Calculated properties

Calculations on Ge₃C(101̄0) surface (P6₃mc, no. 186) (9.3 Å slab) with LDA yield a work function of 4.92 eV.
With GGA-PBE, we obtain for neutral antisite zirconium on the titanium sublattice (Zr_Ti) in ZrTi₂N₃ (P3̄m1, no. 164) (vs. pure elements, 24 atoms/cell) a defect formation energy of 0.18 eV.
Calculations on Fe substituting for Ti in BaSrTi2O6 (I4mm) (1 in 6) with r²SCAN yield a net spin moment of the cell of 4 μB and a largest spin moment on one atom of 3.426 μB.
Calculations on In5GaN6 (P3m1) with GGA-PBE yield a calculated gap between filled and empty levels of 0.000 eV.
Calculations on ScGeSbTe₄ (Cm, no. 8) with r²SCAN (remark: doubtful) yield a density of states within about 0.4 eV of the Fermi level of 0.090 states/eV per atom.
Calculations on a neutral Zn vacancy (site 4 of 7) in MgZn7O8 (P3m1) (48-atom cell, from the pure elements) with GGA-PBE yield a defect formation energy of 5.27 eV.
With r²SCAN, we obtain for a neutral Cu-on-Al antisite in AlCu (R-3m) (32-atom cell) (remark: doubtful) a density of states within about 0.4 eV of the Fermi level of 0.306 states/eV per atom.
With GGA-PBE, we obtain for Sb substituting for W (next to 6 Se) in a sheet of W4Se7S (25% Sb) (remark: doubtful) a work function of 4.93 eV.